First-principles data

CaO₂ (space group Immm) (-2.25% biaxial strain parallel to (100)) was studied in r²SCAN, where its maximum distance from O to its first-shell neighbors equals 1.504 Å and its strain perpendicular to the (100) plane equals 2.041 %.
TiGeO₄ (space group Cmmm) (+0.75% uniaxial strain parallel to [001]) was studied in r²SCAN, where its maximum distance from O to its first-shell neighbors equals 1.986 Å and its avg. transverse strain ε_T equals -0.242 %.
Ga₃AlCaO₇ (space group P1) (+1% uniaxial strain parallel to [010]) was studied in HSE06, where its maximum distance from O to its first-shell neighbors equals 1.888 Å and its avg. transverse strain ε_T equals -0.375 %.
Within HSE06, Bi₂Sr₂O₇ (space group Imma) (-2.4% uniaxial strain parallel to [001]) is found to have a maximum distance from O to its first-shell neighbors of 2.133 Å and an avg. transverse strain ε_T of 0.596 %.
La4Se3O4 (space group Amm2) (-1.6% biaxial strain in the (010) plane) was studied in r²SCAN, where its maximum distance from O to its first-shell neighbors equals 2.441 Å and its strain perpendicular to the (010) plane equals 1.032 %.
Within HSE06, SnSe₂O₆ (space group P2₁/c) (-2.4% biaxial strain parallel to (100)) is found to have a maximum distance from O to its first-shell neighbors of 1.703 Å and a strain perpendicular to the (100) plane of 1.602 %.
Within r²SCAN, InCa₂SbO₆ (space group C2/m) (-1.6% biaxial strain parallel to (100)) is found to have a maximum distance from O to its first-shell neighbors of 2.405 Å and a strain perpendicular to the (100) plane of 1.398 %.
Within r2SCAN+D3(BJ), SO₃ (space group P2₁/c) (+2.25% biaxial strain parallel to (001)) is found to have a maximum distance from O to its first-shell neighbors of 1.633 Å and a strain perpendicular to the (001) plane of -1.223 %.